Computed values

Crystal & Case & Method & Remark & Result \\
\hline
a-InGaZnO$_4$ at a low density of 5.53 g/cm³ & O atom (bonded to 2 In, 1 Ga and 1 Zn; 2.66 Å from the defect) at interstitial H (charge -1; as H on metal; nearest metals Ga at 1.6 Å, In at 2.5 Å, In at 2.5 Å, Zn at 2.6 Å and Ga at 2.6 Å) & r2SCAN & such values missed their lab check; a learned potential made the glass; usually not the lowest form at this charge & oxygen-17 quadrupolar coupling C_Q -1.82 MHz; quadrupolar asymmetry parameter η$_Q$ 0.76 \\
SiH$_3$SiH$_2$ on Si/Rh(111) at an Si precoverage of 9.9 atoms/nm² & in-plane cell area 1.01 nm² & rev-vdW-DF2 & - & shortest silicon-silicon bond from adsorbate to surface 2.35 angstrom; r$_{max}$(Si–H), adsorbate-internal bonds 1.50 angstrom; d(Si–Si) in the adsorbate 2.36 angstrom \\
free-standing puckered SnSe ML with Se at one Sn site & - & rev-vdW-DF2 & a shallow level, mostly set by the cell's size; depends on the cell's size; the same atoms are lower as another defect; one charge is never the lowest in HSE06 (negative U); an unsure charge correction; such values missed their lab check & transition level ε(-2/-1) measured from the VBM 0.51 eV; transition level ε(-2/-1) measured down from the CBM 0.50 eV; absolute (-1/-2) transition level (vacuum level = 0) -4.02 eV \\
the reaction IrCp(CO)2* → Ir(cyclo[CCHCHCHCH])(CO)2* + H* on Si-terminated IrSi(011) (axes b < a < c) & - & r2SCAN+rVV10//rev-vdW-DF2 & this method puts whole depositions too far uphill & reaction energy at infinite separation of the adsorbed species -0.59 eV \\